First-principles data

| Crystal | Space group | Method | Elastic constant C44 [GPa] | Poisson's ratio (Voigt–Reuss–Hill average) | Polycrystalline longitudinal sound velocity [km/s] | S-wave velocity of the polycrystalline material [km/s] | Debye temperature derived from elastic moduli [K] |
|---|---|---|---|---|---|---|---|
| BaCuGaSn2 intermetallic | I4mm, no. 107 | PET-OMat-S (machine-learned potential) | 36.15 | 0.276 | 3.520 | 1.957 | 220.7 |
| HfTiMnPt intermetallic | P4mm, no. 99 | PET-OMat-S (machine-learned potential) | 51.22 | 0.350 | 4.434 | 2.131 | 284.4 |